DFT results

At the r2SCAN+D3(BJ) level, Ag2BiGaS4 (I-4) shows a mean electronic relative permittivity of 7.173 and a long-wavelength refractive index (mean over directions) of 2.678.
According to LDA, Rb2SiH6 (Fm-3m) has a mean electronic relative permittivity of 3.313, a long-wavelength refractive index (mean over directions) of 1.820 and a birefringence (extraordinary less ordinary index) of 0.000.
At the r2SCAN level, Zn4SeS3F4 (P1) shows a mean electronic relative permittivity of 3.361 and a long-wavelength refractive index (mean over directions) of 1.833.
At the LDA level, NaYOsH6 (F-43m) (at 12 GPa) shows a mean electronic relative permittivity of 5.704, a long-wavelength refractive index (mean over directions) of 2.388 and a birefringence (extraordinary less ordinary index) of 0.000.